First-principles data

Crystal & Case & Functional & Remark & log10(k/s⁻¹) from the adsorbed state at 250 °C \\
\hline
Co (0001), bare & reaction Ru(EtCp)2 → Ru(EtCp)* + EtCp* (Ru(EtCp)2 = bis(ethylcyclopentadienyl)ruthenium) at a full inhibitor layer of butanethiol (bound by BuSH → C4H9S* + ½ H2; 6.1 per nm²), cell footprint 1.47 nm², gas pressure set to 10 Pa & transition-state theory on optB88-vdW//r2SCAN+rVV10 & not checked against measurements; a surface atom is drawn up, over an unknown barrier; from a constrained structure, not a true saddle; the top may be a constrained point on the way into the layer; with estimated vibrations & -30.7 \\
bare Ru(0001) & reaction [S]* + Hf(NMe2)4 → NMe2* + [S]Hf(NMe2)3* (Hf(NMe2)4 = tetrakis(dimethylamido)hafnium) at a full inhibitor layer of benzenethiol (bound by PhSH → C6H5* + S* + ½ H2; 1.9 per nm²), 1.57 nm² cell, gas at 10 Pa & transition-state theory on rev-vdW-DF2//r2SCAN+rVV10 & not checked against measurements; from a constrained structure, not a true saddle; with estimated vibrations & -6.5 \\
α-cristobalite SiO2(101) with 4.9 Cl per nm² & reaction aniline → NHPh* + H* (by N-H scission, opening one of the surface's Si-O bonds), 1.63 nm² cell, gas at 10 Pa & transition-state theory on optB88-vdW//r2SCAN+rVV10 & r2SCAN+rVV10 missed its lab check on sticking probabilities; with estimated vibrations & -5.5 \\
Mo (110), bare & reaction Hf(OiPr)4 → Hf(OiPr)3* + OiPr* (Hf(OiPr)4 = tetraisopropoxohafnium), cell footprint 1.54 nm², gas pressure set to 10 Pa & transition-state theory on rev-vdW-DF2//r2SCAN+rVV10 & this method missed its lab check on sticking probabilities & 9.0 \\